crystal & symmetry & system & method & remark & result & experiment \\
\hline
Fe$_{3}$CoPtNi & P4mm & - & DFT-PBE & - & average DOS within approximately ±0.2 eV of the Fermi level 0.922 states/eV per atom; degree of spin polarisation around E$_{F}$ -62.55 %; largest on-site spin moment 2.782 Bohr magnetons & - \\
HfGe$_{3}$O$_{8}$ & C2/m & - & DFT-PBEsol & - & formation energy -2.1 eV/atom & - \\
MgZnSn$_{2}$O$_{6}$ & R3 & biaxial ε$_{∥}$ = -0.75%, (0001) plane & DFT-PBEsol & - & hole effective mass m$_{h}$* harmonically averaged over directions 1.940 m_0; strain energy per atom 1.397 meV per atom; average in-plane normal stress (+ tensile, − compressive) -2.682 GPa & - \\
Hf$_{3}$Si$_{3}$N$_{8}$ & R3 & - & DFT-PBEsol & - & V/N 12 Å^3/atom & - \\
LiY6Ag & P-6m2 & - & SevenNet-l3i5 (machine-learned potential) & - & V/N 29 Å^3/atom & - \\
W2MoN3 & R3 & +0.8% biaxial strain in the (0001) plane & PET-MAD-S 1.6 (machine-learned potential) & - & strain energy per atom 1.069 meV per atom; average in-plane normal stress (+ tensile, − compressive) 1.939 GPa & - \\
LaBiAl$_{2}$O$_{6}$ & P4$_{2}$/mcm & - & DFT-PBE & - & formation energy -2.7 eV/atom & - \\
ordered NiGe$_{0.25}$Si$_{0.75}$ & Pm & biaxial ε$_{∥}$ = -0.8%, (001) plane & DFT-PBE & - & computed band gap 0.0 eV & - \\
YBiO$_{2}$Te & I4mm & - & DFT-PBE & - & computed minimum direct band gap 1.357 eV & - \\
Sr$_{3}$ZrTi$_{2}$O$_{9}$ & Cmmm & - & rigid-ion Morse (force field) & without LO-TO splitting & highest phonon wavenumber at q = 0 (without LO–TO splitting) 998 1/cm & - \\
TaMo$_{2}$N$_{3}$ & P$\bar{3}$m1 & - & WC & - & average DOS within approximately ±0.2 eV of the Fermi level 0.565 states/eV per atom & - \\
PbNbO3 & Pm-3m & - & DFT (LDA) & - & bulk elastic modulus 210 GPa & - \\
BaFeCrF$_{7}$ & C2/c & - & PBE+U & - & V/N 14 Å^3/atom & - \\
In3Ga2AlAs6 & P3m1 & - & PET-OMat-S+D3(BJ) (machine-learned potential) & - & formation energy -0.2 eV/atom & - \\
Ti2NBr & P-6m2 & +2% biaxial strain in the (0001) plane & PET-OMat-S (machine-learned potential) & without LO-TO splitting & highest phonon wavenumber at q = 0 (without LO–TO splitting) 419 1/cm & - \\
K$_{2}$PdC$_{2}$ & P$\bar{3}$m1 & biaxially strained by -2.25% in the (10$\bar{1}$0) plane, cell otherwise fixed & DFT-r2SCAN & doubtful & hole effective mass m$_{h}$* harmonically averaged over directions 0.669 m_0 & - \\
CuSn2CdO4 & Pm & - & MACE-MPA-0 (machine-learned potential) & without LO-TO splitting & highest phonon wavenumber at q = 0 (without LO–TO splitting) 490 1/cm & - \\
LaYScAlO$_{6}$ & I$\bar{4}$ & - & SevenNet-l3i5 (machine-learned potential) & without LO-TO splitting & highest phonon wavenumber at q = 0 (without LO–TO splitting) 731 1/cm & - \\
Ti2HfCN2 & I4/mmm & - & PET-MAD-S 1.6 (machine-learned potential) & - & bulk elastic modulus 258 GPa & - \\
MgTiO$_{3}$ & R3m & - & DFT-PBEsol & - & density 3.443 g cm⁻³; average nearest-neighbor distance 1.869 angstrom; lattice parameter a 5.374 angstrom; unit-cell edge length c 6.952 angstrom; mean distance between the magnesium site and the 12 closest atoms 2.692 angstrom & MgTiO3 (hexagonal, R-3): density = 3.85 g/cm³ (298 K) \\
CoRu$_{3}$Si$_{4}$ & Pm & - & DFT (LDA) & - & average DOS within approximately ±0.2 eV of the Fermi level 0.655 states/eV per atom; degree of spin polarisation around E$_{F}$ 0.12 %; largest on-site spin moment 0.342 Bohr magnetons & - \\
ordered PdPtSe0.5S0.5Te & P3m1, no. 156 & - & DFT-PBEsol & doubtful: it includes the strain energy of another functional's geometry & formation energy -0.2 eV/atom & - \\
TiVO$_{4}$ & I$\bar{4}$m2 & - & DFT-r2SCAN & doubtful: it includes the strain energy of another functional's geometry & formation energy -2.9 eV/atom & - \\
1T-HfSe$_{2}$ & P$\bar{3}$m1 & - & r2SCAN+rVV10 & - & V/N 25 Å^3/atom & - \\